Calculated properties

rock-salt CdS (Fm-3m), Lu substituting for Cd, 3.7% Lu; PBEsol; calculated largest E$_{g}$ near the Fermi energy: 0.238 eV; calculated electronic gap between occupied and empty levels: 0.000 eV [experiment: undoped CdS (phase not stated): band gap = 2.4 eV (bulk crystal)]